Calculated properties

Formula  Symmetry  System  Method  Remark  Result
ordered Mg₀.₂Cd₀.₈S₀.₄Se₀.₆  Imm2  +1.5% biaxial strain in the (001) plane  HSE06  -  calculated VBM–CBM gap 1.99 eV
LuCuCd  P6₃/mmc  -  r2SCAN  -  formation energy per atom -0.21 eV atom⁻¹
TiNi2Al3  P4/mmm  -  PBEsol  -  electron-phonon resistivity at 300 K 15.1 μΩ cm
Ta₃Ge₄Si₂  C222  -  PBEsol  without LO-TO splitting  highest optical phonon frequency at Γ 380 cm-1